According to PBEsol, the (010) surface of brookite TiO2 (Pbca) (13.8 Å film) has an electron affinity (EA) of 5.48 eV. As measured, TiO2 (phase not stated) has an electron affinity of 3.9 eV.
According to HSE06+D3, an atomically thin sheet of In₂TeS (R3m) (1 layer) (remark: doubtful) has an electron affinity (EA) of 4.46 eV.
According to HSE06, Mg₂SeTe(112̄0) (R3m) (15.3 Å film) has an electron affinity (EA) of 3.22 eV.
At the HSE06 level, pyrite-type LiO₂(001) (9.6 Å film) shows an electron affinity (EA) of 4.31 eV.
According to r2SCAN, hexagonal CsVCl₃(101̄0) (12.4 Å film) (remark: not the ground state) has an electron affinity (EA) of 1.41 eV.
According to rVV10, an atomically thin sheet of SbP (R3m) (2 layers) (remark: doubtful) has an electron affinity (EA) of 3.82 eV.
According to WC, Na₃TaS₄(100) (I4̄2m) (15.4 Å film) has an electron affinity (EA) of 3.53 eV.
According to optB88-vdW, alpha-LiNbWO₆(100) (7.0 Å film) has an electron affinity (EA) of 5.10 eV.